Relaxed structures from a DFT study of interstitial C near the interface of Al2O3 on 4H-SiC(0001)

They can include metastable forms and reference structures, such as a clean host or a free molecule. Learned potentials proposed many of the starting structures, and made any amorphous part.

A periodic cell (Al50C76H4O81Si75, charge -3, net moment 1 μB), relaxed in r2SCAN:
286
Lattice="11.0974 0 0 -0.4268 11.0892 0 0.2194 0.2714 24.2736" pbc="T T T"
C 8.161 0.85 0.134
C 4.288 4.524 0.136
C 0.465 8.273 0.126
C 6.472 6.75 0.201
C 8.676 9.015 0.21
C 5.56 9.693 0.218
C 5.171 1.586 0.321
C 2.273 2.416 0.259
C 7.308 3.791 0.271
C 3.449 7.617 0.321
C 0.015 0.146 0.36
C 10.264 3.257 0.361
C 1.281 5.32 0.412
C 9.446 6.08 0.426
C 2.59 10.548 0.401
Si 0.43 1.955 0.695
Si 4.742 6.261 0.74
Si 6.475 0.329 0.795
Si 8.604 2.592 0.834
Si 5.592 3.344 0.83
Si 1.707 7.095 0.842
Si 6.888 8.488 0.765
Si 2.649 4.126 0.93
Si 7.723 5.524 0.874
Si 9.92 7.797 0.915
Si 0.841 9.968 0.879
Si 8.995 10.773 0.868
Si 3.486 1.165 0.989
Si 3.918 9.293 0.981
Si 10.68 4.862 1.103
C 6.461 0.37 2.741
C 4.736 6.298 2.707
C 6.91 8.51 2.715
C 3.473 1.146 2.845
C 0.508 1.899 2.755
C 8.595 2.582 2.765
C 5.595 3.34 2.76
C 2.62 4.092 2.816
C 7.73 5.546 2.784
C 1.757 7.053 2.773
C 9.887 7.79 2.81
C 3.896 9.281 2.844
C 0.906 9.99 2.793
C 9.011 10.731 2.778
C 10.719 4.842 2.933
Si 1.743 0.647 3.393
Si 9.894 1.377 3.37
Si 6.887 2.097 3.369
Si 3.905 2.869 3.431
Si 0.914 3.583 3.441
Si 8.997 4.307 3.43
Si 6.017 5.067 3.377
Si 3.044 5.826 3.39
Si 8.168 7.278 3.385
Si 5.192 8.016 3.362
Si 2.184 8.77 3.422
Si 10.293 9.514 3.41
Si 7.312 10.234 3.377
Si 4.34 10.995 3.425
Si 0.064 6.569 3.458
C 1.758 0.623 5.307
C 9.875 1.37 5.299
C 6.878 2.1 5.291
C 3.899 2.854 5.329
C 0.916 3.586 5.342
C 9.005 4.316 5.33
C 6.022 5.065 5.294
C 3.042 5.811 5.307
C 0.06 6.555 5.347
C 8.165 7.278 5.3
C 5.183 8.012 5.285
C 2.189 8.755 5.325
C 10.296 9.504 5.313
C 7.306 10.23 5.292
C 4.326 10.981 5.32
Si 6.46 0.374 5.917
Si 3.464 1.119 5.922
Si 0.483 1.853 5.926
Si 8.583 2.589 5.922
Si 5.611 3.34 5.921
Si 2.618 4.085 5.939
Si 10.723 4.816 5.938
Si 7.73 5.554 5.925
Si 4.75 6.295 5.922
Si 1.766 7.034 5.95
Si 9.867 7.78 5.932
Si 6.883 8.507 5.918
Si 3.903 9.247 5.921
Si 0.907 9.989 5.927
Si 9.015 10.733 5.913
C 6.453 0.365 7.808
C 3.466 1.111 7.813
C 0.483 1.842 7.823
C 8.576 2.585 7.825
C 5.613 3.338 7.819
C 2.618 4.073 7.838
C 10.719 4.805 7.834
C 7.736 5.552 7.822
C 4.748 6.287 7.824
C 1.762 7.016 7.846
C 9.865 7.769 7.819
C 6.876 8.502 7.816
C 3.898 9.24 7.825
C 0.91 9.972 7.819
C 9.013 10.722 7.811
Si 11.156 0.109 8.442
Si 8.15 0.851 8.438
Si 5.179 1.606 8.424
Si 2.192 2.341 8.445
Si 10.29 3.069 8.436
Si 8.581 8.994 8.447
Si 2.612 10.474 8.447
Si 7.312 3.839 8.469
Si 4.33 4.561 8.455
Si 1.327 5.288 8.475
Si 9.441 6.049 8.46
Si 6.458 6.776 8.461
Si 3.47 7.517 8.464
Si 0.473 8.248 8.459
Si 5.605 9.732 8.462
C 8.135 0.834 10.334
C 5.176 1.607 10.295
C 10.279 3.046 10.319
C 9.451 6.053 10.343
C 6.458 6.766 10.346
C 8.575 8.988 10.328
C 2.611 10.473 10.346
C 10.734 11.174 10.336
C 2.198 2.335 10.355
C 7.318 3.844 10.403
C 4.328 4.545 10.361
C 1.318 5.263 10.394
C 3.458 7.51 10.365
C 0.474 8.231 10.355
C 5.599 9.727 10.374
Si 3.484 1.105 10.935
Si 0.478 1.82 10.909
Si 8.574 2.549 10.897
Si 9.007 10.698 10.92
Si 6.42 0.369 10.971
Si 5.611 3.311 10.959
Si 2.621 4.054 10.958
Si 10.674 4.774 10.981
Si 7.768 5.599 11.05
Si 4.759 6.283 10.963
Si 1.744 6.992 10.97
Si 9.855 7.775 10.982
Si 6.874 8.482 11.011
Si 3.892 9.238 10.967
Si 0.919 9.941 10.98
H 0.499 1.786 12.387
H 4.733 6.253 12.454
O 6.24 0.502 12.62
O 3.607 1.163 12.6
O 8.494 2.427 12.556
O 5.578 3.166 12.635
O 2.764 4.017 12.638
O 10.511 4.655 12.566
O 1.786 6.959 12.616
O 9.738 7.918 12.637
O 6.903 8.352 12.609
O 3.827 9.348 12.605
O 0.939 9.754 12.627
O 9.083 10.731 12.557
O 7.922 5.776 12.674
Al 3.964 2.796 13.575
Al 8.04 7.421 13.596
Al 4.292 10.912 13.558
Al 6.917 2.208 13.654
Al 9.357 4.008 13.731
Al 2.026 8.475 13.687
Al 9.585 0.996 13.794
Al 10.104 9.384 13.766
Al 2.563 5.315 13.995
O 10.334 2.56 14.23
O 7.704 3.668 14.528
O 10.437 11.049 14.49
O 7.978 0.953 14.583
O 4.984 1.681 14.613
O 2.768 10.075 14.621
O 2.899 6.985 14.689
O 8.652 8.828 14.677
O 2.011 1.554 14.84
O 3.884 4.233 14.767
O 0.496 8.782 14.788
O 1.225 4.472 14.948
Al 1.084 10.903 14.857
O 5.282 10.28 15.048
Al 0.74 2.707 15.122
O 9.672 5.149 15.136
O 7.548 6.75 15.254
Al 7.767 5.036 15.695
Al 6.718 11.095 15.774
Al 0.096 5.447 15.945
Al 3.967 9.473 16.012
Al 4.758 1.354 16.343
Al 8.084 8.262 16.319
Al 4.409 4.3 16.457
O 0.997 6.822 16.524
Al 2.881 7.087 16.46
O 6.184 4.284 16.569
O 11.122 2.306 16.738
O 4.59 7.869 16.699
Al 0.382 8.54 16.668
O 0.648 10.559 16.654
O 6.451 1.361 16.792
O 2.381 8.798 16.839
O 7.399 9.957 16.92
O 3.674 10.957 17.013
O 9.692 8.37 17.131
O 4.053 2.714 17.235
O 3.197 5.437 17.216
O 8.542 4.696 17.375
Al 7.099 2.934 17.514
Al 0.465 0.865 17.608
O 0.202 4.685 17.566
O 8.698 2.211 17.836
Al 10.006 3.444 17.758
O 7.142 7.316 17.788
Al 2.115 10.393 17.766
O 2.099 1.018 18.236
Al 1.78 5.088 18.343
Al 5.359 7.639 18.338
Al 8.228 6.088 18.507
O 0.56 8.702 18.572
Al 7.078 10.209 18.692
Al 3.316 2.143 18.778
O 10.589 0.258 18.943
O 5.5 9.474 18.87
Al 9.898 8.554 19
O 6.421 3.242 19.106
O 2.235 3.528 19.152
O 9.614 6.825 19.32
O 10.4 2.852 19.428
O 3.735 7.691 19.361
O 2.587 9.899 19.368
O 7.438 0.721 19.53
Al 9.199 1.398 19.454
O 5.454 6.059 19.512
O 8.247 9.254 19.53
O 4.62 1.13 19.621
O 1.573 6.284 19.585
Al 1.979 8.116 19.551
Al 4.217 10.385 19.7
O 7.961 5.182 19.969
Al 0.868 2.996 20.198
Al 6.257 4.662 20.225
Al 6.103 1.996 20.324
Al 4.358 6.796 20.741
O 1.385 1.438 20.781
O 10.225 9.258 20.796
Al 10.812 11.061 20.775
Al 9.303 6.109 20.985
O 4.985 3.384 21.105
O 9.613 0.764 21.18
O 0.71 4.296 21.287
O 1.896 8.011 21.393
Al 8.449 9.138 21.385
O 4.238 10.036 21.396
Al 1.444 6.049 21.462
O 3.349 5.612 21.6
O 10.832 6.812 21.739
O 8.191 7.368 21.676
O 5.548 7.735 21.726
O 7.331 2.247 21.761
O 1.045 10.284 21.813
O 6.522 5.104 22.012
O 7.074 10.209 21.959
O 9.281 4.592 22.106
Al 2.661 9.494 22.192
Al 0.035 8.568 22.316
Al 8.276 0.77 22.39
Al 2.032 1.066 22.438
Al 4.031 4.149 22.458
Al 6.782 6.774 22.528
Al 5.457 9.416 22.543
Al 7.704 3.88 22.596
Al 10.893 4.187 22.82
O 2.844 2.745 23.007
O 9.356 9.292 23.05
O 3.713 8.459 23.237
O 2.881 11.05 23.206
O 1.21 5.354 23.275
C 0.444 1.195 23.393
H 5.305 1.83 23.5
H 9.766 6.348 23.614

A periodic cell (Al50C76H4O81Si75, charge -2), relaxed in r2SCAN:
286
Lattice="11.0974 0 0 -0.4268 11.0892 0 0.2194 0.2714 24.2736" pbc="T T T"
C 8.171 0.854 0.135
C 4.302 4.528 0.129
C 0.479 8.205 0.118
C 2.301 2.44 0.247
C 6.482 6.751 0.197
C 8.692 9.014 0.212
C 5.569 9.69 0.215
C 5.17 1.582 0.316
C 10.255 3.298 0.295
C 7.303 3.793 0.261
C 3.457 7.61 0.316
C 1.297 5.314 0.42
C 9.44 6.085 0.42
C 2.601 10.529 0.401
C -0.408 11.052 0.365
Si 0.445 2.095 0.709
Si 4.753 6.262 0.74
Si 6.473 0.326 0.797
Si 8.598 2.6 0.816
Si 5.592 3.34 0.829
Si 6.893 8.485 0.769
Si 2.674 4.139 0.93
Si 7.719 5.522 0.875
Si 1.73 7.069 0.858
Si 9.925 7.788 0.922
Si 0.891 9.849 0.883
Si 8.961 10.765 0.908
Si 3.486 1.153 0.988
Si 3.934 9.28 0.988
Si 10.685 4.884 1.097
C 6.462 0.362 2.738
C 0.498 1.871 2.686
C 8.598 2.579 2.747
C 4.739 6.288 2.704
C 6.912 8.5 2.716
C 3.475 1.135 2.839
C 5.595 3.332 2.755
C 2.624 4.081 2.809
C 7.73 5.538 2.78
C 1.763 7.04 2.78
C 9.89 7.776 2.81
C 3.903 9.268 2.846
C 0.914 9.962 2.788
C 9.001 10.715 2.795
C 10.717 4.829 2.919
Si 1.75 0.622 3.373
Si 9.88 1.365 3.365
Si 6.887 2.09 3.366
Si 3.909 2.857 3.431
Si 0.915 3.573 3.422
Si 8.994 4.3 3.429
Si 6.018 5.058 3.378
Si 3.05 5.814 3.397
Si 8.168 7.268 3.389
Si 5.196 8.004 3.369
Si 2.196 8.751 3.434
Si 10.295 9.496 3.417
Si 7.302 10.22 3.391
Si 4.342 10.983 3.427
Si 0.068 6.558 3.461
C 1.753 0.613 5.286
C 9.877 1.36 5.285
C 6.88 2.089 5.284
C 3.9 2.841 5.322
C 0.914 3.564 5.319
C 9.004 4.305 5.323
C 6.022 5.055 5.29
C 3.044 5.798 5.306
C 0.061 6.54 5.344
C 8.165 7.268 5.299
C 5.184 8 5.286
C 2.191 8.743 5.327
C 10.297 9.491 5.311
C 7.303 10.218 5.296
C 4.326 10.97 5.317
Si 6.458 0.365 5.92
Si 3.463 1.108 5.917
Si 0.482 1.839 5.924
Si 8.582 2.579 5.92
Si 5.612 3.33 5.92
Si 2.619 4.07 5.934
Si 10.723 4.801 5.933
Si 7.73 5.544 5.926
Si 4.751 6.283 5.926
Si 9.868 7.767 5.935
Si 6.882 8.495 5.924
Si 3.905 9.236 5.927
Si 0.907 9.977 5.926
Si 9.014 10.721 5.913
Si 1.767 7.021 5.953
C 6.451 0.355 7.807
C 3.463 1.1 7.806
C 0.483 1.831 7.815
C 8.576 2.574 7.819
C 5.613 3.327 7.814
C 2.615 4.061 7.829
C 10.721 4.792 7.826
C 7.736 5.541 7.819
C 4.748 6.277 7.823
C 1.763 7.005 7.844
C 9.866 7.759 7.816
C 6.876 8.491 7.817
C 3.898 9.23 7.825
C 0.91 9.963 7.815
C 9.013 10.713 7.806
Si 11.155 0.099 8.44
Si 8.149 0.842 8.438
Si 5.177 1.596 8.422
Si 2.191 2.33 8.442
Si 10.29 3.058 8.433
Si 8.581 8.984 8.447
Si 2.612 10.464 8.448
Si 7.312 3.828 8.468
Si 4.329 4.55 8.451
Si 1.327 5.278 8.472
Si 9.442 6.038 8.458
Si 6.458 6.765 8.463
Si 3.47 7.506 8.466
Si 0.474 8.237 8.458
Si 5.604 9.722 8.465
C 8.133 0.825 10.332
C 5.174 1.598 10.293
C 2.197 2.326 10.35
C 10.279 3.036 10.314
C 9.452 6.044 10.338
C 6.458 6.756 10.346
C 8.575 8.98 10.326
C 2.611 10.465 10.345
C 10.733 11.165 10.331
C 7.318 3.835 10.399
C 4.326 4.536 10.354
C 1.318 5.253 10.387
C 3.458 7.5 10.366
C 0.476 8.221 10.353
C 5.597 9.718 10.376
Si 3.482 1.098 10.937
Si 0.477 1.811 10.907
Si 8.573 2.541 10.896
Si 9.006 10.691 10.92
Si 6.418 0.361 10.973
Si 5.609 3.303 10.954
Si 2.619 4.045 10.954
Si 10.675 4.765 10.977
Si 7.77 5.591 11.05
Si 4.759 6.272 10.962
Si 1.745 6.979 10.97
Si 9.856 7.766 10.981
Si 6.874 8.474 11.011
Si 3.89 9.228 10.971
Si 0.918 9.932 10.977
H 0.497 1.778 12.385
H 4.732 6.239 12.453
O 6.235 0.495 12.62
O 3.605 1.161 12.601
O 8.493 2.422 12.554
O 5.576 3.165 12.629
O 2.759 4.015 12.632
O 10.515 4.651 12.562
O 1.792 6.939 12.62
O 9.74 7.915 12.635
O 6.903 8.345 12.608
O 3.815 9.34 12.61
O 0.936 9.743 12.622
O 9.085 10.73 12.556
O 7.929 5.769 12.674
Al 3.96 2.807 13.574
Al 8.047 7.423 13.592
Al 4.286 10.914 13.557
Al 6.912 2.212 13.654
Al 9.356 4.015 13.727
Al 2.033 8.481 13.683
Al 9.583 1.002 13.79
Al 10.109 9.392 13.759
Al 2.553 5.337 13.976
O 10.332 2.567 14.232
O 7.701 3.671 14.525
O 10.441 11.059 14.484
O 7.976 0.959 14.582
O 4.99 1.7 14.614
O 2.766 10.089 14.627
O 2.896 7.004 14.69
O 8.656 8.835 14.67
O 2.014 1.57 14.847
O 3.879 4.252 14.757
O 0.5 8.795 14.791
O 1.224 4.488 14.945
Al 1.085 10.92 14.86
Al 0.739 2.722 15.118
O 9.67 5.157 15.135
O 5.273 10.297 15.06
O 7.549 6.758 15.253
Al 7.763 5.042 15.683
Al 6.717 11.107 15.775
Al 0.095 5.458 15.943
Al 3.955 9.491 16.018
Al 4.759 1.365 16.339
Al 8.084 8.277 16.307
Al 4.404 4.314 16.445
O 0.993 6.834 16.528
Al 2.873 7.098 16.459
O 6.18 4.295 16.566
O 11.122 2.324 16.744
O 4.58 7.885 16.705
Al 0.381 8.552 16.66
O 0.648 10.586 16.661
O 6.451 1.37 16.801
O 2.374 8.813 16.855
O 7.406 9.972 16.92
O 3.66 10.977 17.026
O 9.689 8.383 17.125
O 4.045 2.726 17.229
O 3.195 5.448 17.219
O 8.535 4.696 17.369
Al 7.105 2.949 17.508
Al 0.461 0.886 17.614
O 0.199 4.699 17.572
Al 10.005 3.455 17.761
O 7.138 7.338 17.784
Al 2.103 10.411 17.776
O 8.7 2.219 17.852
O 2.08 1.033 18.289
Al 1.78 5.095 18.342
Al 5.358 7.659 18.331
Al 8.218 6.099 18.481
O 0.551 8.721 18.571
Al 7.084 10.226 18.689
Al 3.322 2.162 18.771
O 5.506 9.493 18.867
O 10.591 0.276 18.961
Al 9.892 8.56 18.982
O 6.416 3.248 19.102
O 2.231 3.536 19.177
O 9.606 6.835 19.303
O 10.395 2.872 19.444
O 3.736 7.732 19.385
O 2.567 9.922 19.386
Al 9.202 1.419 19.472
O 5.437 6.071 19.495
Al 1.973 8.137 19.539
O 8.261 9.279 19.535
O 7.451 0.731 19.555
O 4.617 1.137 19.625
O 1.583 6.305 19.578
Al 4.212 10.39 19.693
O 7.936 5.209 19.949
Al 0.857 3.018 20.223
Al 6.24 4.673 20.203
Al 6.102 2 20.317
Al 4.373 6.813 20.736
Al 10.815 11.05 20.746
O 10.244 9.251 20.802
O 1.304 1.473 20.894
Al 9.268 6.128 20.951
O 4.977 3.39 21.099
O 9.644 0.774 21.228
O 0.703 4.337 21.293
Al 1.464 6.072 21.439
O 1.838 8.045 21.393
Al 8.458 9.152 21.384
O 4.237 10.032 21.388
O 3.353 5.637 21.597
O 10.813 6.774 21.745
O 8.187 7.386 21.67
O 5.556 7.749 21.725
O 7.326 2.252 21.766
O 1.033 10.337 21.866
O 6.494 5.118 22
O 7.08 10.217 21.964
O 9.226 4.635 22.085
Al 2.663 9.498 22.189
Al 0.041 8.539 22.31
Al 8.265 0.773 22.387
Al 4.042 4.171 22.448
Al 2.076 1.049 22.476
Al 6.783 6.783 22.523
Al 5.461 9.424 22.535
Al 7.672 3.892 22.584
Al 10.846 4.4 22.79
O 2.838 2.756 23.014
O 9.367 9.287 23.057
O 3.701 8.44 23.228
O 2.94 11.035 23.213
O 1.229 5.415 23.278
H 5.307 1.824 23.495
H 9.733 6.385 23.605
C 0.632 1.113 23.671

A periodic cell (Al50C76H4O81Si75, charge -2), relaxed in r2SCAN:
286
Lattice="11.0974 0 0 -0.4268 11.0892 0 0.2194 0.2714 24.2736" pbc="T T T"
C 8.16 0.745 0.127
C 4.241 4.365 0.051
C 7.284 3.686 0.248
C 6.459 6.629 0.248
C 0.379 8.172 0.207
C 5.556 9.588 0.223
C 5.127 1.454 0.308
C 2.15 2.168 0.316
C 10.307 3.026 0.262
C 3.394 7.473 0.256
C 8.609 8.848 0.272
C 2.525 10.403 0.34
C 1.258 5.169 0.356
C 9.425 5.929 0.441
C 0.024 0.081 0.455
Si 4.694 6.116 0.706
Si 6.448 0.227 0.808
Si 8.581 2.474 0.806
Si 5.55 3.222 0.791
Si 2.599 3.896 0.83
Si 1.663 6.958 0.839
Si 6.842 8.355 0.839
Si 7.692 5.401 0.906
Si 3.88 9.157 0.91
Si 8.95 10.61 0.873
Si 3.419 1.032 0.975
Si 0.479 1.829 0.981
Si 9.868 7.651 0.987
Si 0.849 9.807 0.963
Si 10.677 4.694 1.06
C 6.432 0.262 2.739
C 8.564 2.478 2.749
C 5.556 3.228 2.733
C 4.694 6.175 2.684
C 3.443 1.006 2.843
C 2.58 3.965 2.769
C 7.697 5.43 2.802
C 1.714 6.926 2.767
C 6.86 8.397 2.754
C 3.852 9.159 2.793
C 0.867 9.876 2.833
C 8.973 10.619 2.78
C 0.442 1.775 2.858
C 10.684 4.704 2.897
C 9.84 7.666 2.856
Si 1.726 0.526 3.442
Si 9.826 1.264 3.422
Si 6.848 1.997 3.364
Si 3.866 2.75 3.412
Si 8.963 4.196 3.441
Si 5.975 4.951 3.373
Si 3.007 5.691 3.37
Si 8.121 7.161 3.421
Si 5.14 7.895 3.362
Si 2.155 8.641 3.426
Si 10.25 9.396 3.444
Si 7.27 10.124 3.398
Si 4.305 10.872 3.419
Si 0.892 3.483 3.465
Si 0.027 6.441 3.461
C 1.732 0.522 5.331
C 9.833 1.268 5.324
C 6.848 2.003 5.287
C 3.87 2.75 5.316
C 8.979 4.216 5.335
C 5.989 4.965 5.29
C 3.014 5.704 5.295
C 0.03 6.446 5.346
C 8.128 7.178 5.321
C 5.145 7.91 5.284
C 2.162 8.652 5.322
C 10.263 9.407 5.331
C 7.277 10.132 5.303
C 4.3 10.872 5.316
C 0.889 3.489 5.35
Si 6.429 0.278 5.927
Si 3.445 1.021 5.932
Si 0.452 1.758 5.943
Si 8.546 2.496 5.942
Si 5.579 3.244 5.924
Si 2.597 3.985 5.944
Si 7.697 5.454 5.937
Si 4.718 6.194 5.928
Si 1.742 6.928 5.949
Si 9.838 7.679 5.945
Si 6.846 8.41 5.934
Si 3.875 9.146 5.933
Si 0.882 9.886 5.944
Si 8.98 10.634 5.94
Si 10.696 4.717 5.954
C 6.429 0.283 7.817
C 3.448 1.029 7.819
C 0.461 1.762 7.83
C 8.55 2.506 7.837
C 5.59 3.256 7.82
C 2.6 3.989 7.837
C 10.699 4.724 7.84
C 7.712 5.469 7.828
C 4.727 6.205 7.831
C 1.746 6.932 7.841
C 9.846 7.688 7.825
C 6.851 8.42 7.831
C 3.875 9.156 7.832
C 0.891 9.885 7.828
C 8.989 10.641 7.824
Si 5.16 1.53 8.439
Si 10.268 2.992 8.446
Si 10.708 11.118 8.445
Si 8.126 0.774 8.455
Si 2.175 2.263 8.454
Si 7.287 3.763 8.484
Si 4.31 4.479 8.467
Si 1.315 5.21 8.477
Si 9.419 5.972 8.465
Si 6.438 6.694 8.478
Si 3.45 7.436 8.476
Si 0.459 8.159 8.465
Si 8.562 8.917 8.461
Si 5.578 9.652 8.481
Si 2.596 10.395 8.458
C 8.117 0.775 10.348
C 5.163 1.547 10.306
C 10.266 2.989 10.325
C 9.442 5.998 10.338
C 8.566 8.933 10.34
C 10.721 11.111 10.327
C 2.184 2.272 10.363
C 7.301 3.79 10.409
C 4.312 4.479 10.37
C 1.317 5.203 10.385
C 6.45 6.701 10.371
C 3.447 7.444 10.381
C 0.475 8.155 10.36
C 5.574 9.66 10.396
C 2.599 10.411 10.356
Si 3.474 1.05 10.95
Si 0.463 1.758 10.908
Si 8.555 2.5 10.903
Si 8.998 10.652 10.934
Si 6.401 0.308 10.992
Si 5.595 3.252 10.992
Si 2.606 3.992 10.978
Si 10.679 4.728 10.962
Si 4.747 6.212 10.976
Si 1.744 6.918 10.997
Si 9.855 7.721 10.988
Si 6.865 8.427 11.019
Si 3.866 9.173 10.998
Si 0.903 9.876 10.959
Si 7.773 5.542 11.069
H 0.471 1.724 12.385
O 10.569 4.688 12.548
H 4.71 6.186 12.47
O 6.216 0.427 12.627
O 3.594 1.117 12.608
O 8.486 2.419 12.557
O 5.577 3.146 12.649
O 9.775 7.919 12.642
O 6.922 8.325 12.617
O 3.742 9.295 12.65
O 0.902 9.688 12.603
O 9.125 10.751 12.566
O 2.708 3.998 12.652
O 8.002 5.742 12.695
O 1.842 6.889 12.661
Al 8.143 7.501 13.577
Al 4.294 10.94 13.576
Al 9.619 1.107 13.747
Al 6.914 2.307 13.678
Al 3.739 2.739 13.708
Al 9.37 4.161 13.716
Al 2.094 8.577 13.696
Al 10.234 9.5 13.732
Al 2.572 5.472 13.931
O 10.343 2.691 14.2
O 10.562 11.218 14.412
O 7.745 3.752 14.547
O 8.012 1.022 14.557
O 5 1.747 14.631
O 8.756 8.951 14.642
O 2.798 10.261 14.644
O 2.147 1.841 14.701
O 2.952 7.158 14.723
O 3.857 4.348 14.753
O 0.564 8.933 14.843
O 1.237 4.663 14.929
Al 1.159 11.137 14.93
Al 0.769 2.901 15.036
O 9.712 5.318 15.113
O 5.317 10.326 15.07
O 7.594 6.893 15.22
Al 7.786 5.179 15.643
Al 6.757 11.18 15.748
Al 0.136 5.621 15.953
Al 3.986 9.621 16.068
Al 8.175 8.394 16.253
Al 4.886 1.522 16.373
Al 4.433 4.473 16.416
O 6.217 4.498 16.525
Al 2.878 7.24 16.492
O 0.133 2.45 16.646
O 1.03 6.993 16.566
Al 0.445 8.722 16.706
O 0.727 10.876 16.715
O 6.593 1.528 16.757
O 4.588 8.002 16.859
O 2.408 8.994 16.876
O 7.392 10.028 16.916
O 3.755 11.142 17.021
O 9.737 8.509 17.121
O 4.16 2.885 17.224
O 3.233 5.601 17.25
O 8.592 4.761 17.304
Al 7.246 3.156 17.443
O 0.27 4.869 17.606
Al 10.216 3.523 17.739
O 7.267 7.368 17.727
Al 0.515 1.191 17.838
Al 2.185 10.671 17.775
O 8.822 2.411 17.928
Al 5.62 7.751 18.298
O 2.201 1.28 18.356
Al 1.847 5.259 18.422
Al 8.365 6.156 18.422
O 0.545 8.876 18.612
Al 7.085 10.307 18.682
Al 3.509 2.363 18.805
O 10.103 11.295 18.932
O 6.49 3.411 19.001
Al 9.887 8.681 18.976
O 5.517 9.504 18.951
O 10.904 2.639 19.194
O 2.412 3.731 19.212
O 9.708 6.902 19.279
Al 9.265 1.483 19.402
O 2.612 10.135 19.356
O 7.501 0.821 19.479
O 8.177 9.25 19.501
O 4.742 1.228 19.593
O 5.33 6.424 19.58
O 1.687 6.53 19.671
Al 1.831 8.452 19.781
Al 4.256 10.462 19.815
O 7.949 5.311 19.877
Al 6.225 4.867 20.12
Al 6.184 2.143 20.211
Al 1.263 2.918 20.374
O 3.498 8.321 20.481
O 10.121 9.336 20.805
Al 10.626 11.135 20.771
O 5.075 3.602 20.886
Al 9.349 6.141 20.916
O 1.292 1.221 20.955
O 0.501 4.324 21.124
Al 4.405 7.023 21.07
O 9.59 1.091 21.165
Al 8.407 9.094 21.334
Al 1.402 5.912 21.426
O 1.374 8.934 21.482
O 3.306 5.734 21.624
O 8.209 7.335 21.563
O 4.451 10.39 21.575
O 10.899 6.84 21.724
O 7.254 2.327 21.758
O 2.71 2.969 21.81
O 5.734 7.942 21.892
O 7.231 10.344 21.923
O 6.494 5.239 21.96
O 9.194 4.648 22.083
Al 2.947 9.42 22.091
Al 3.968 4.165 22.209
Al 8.265 0.913 22.348
Al 10.969 8.586 22.446
Al 5.714 9.627 22.535
O 10.846 10.667 22.546
Al 7.597 3.954 22.56
Al 6.892 6.83 22.589
Al 2.115 1.555 22.685
Al 10.797 4.208 22.742
O 3.517 8.111 23.117
O 9.161 8.929 23.124
O 2.546 10.925 23.137
O 1.153 5.245 23.21
C 0.55 0.497 23.363
H 5.261 1.695 23.484
H 9.709 6.27 23.628
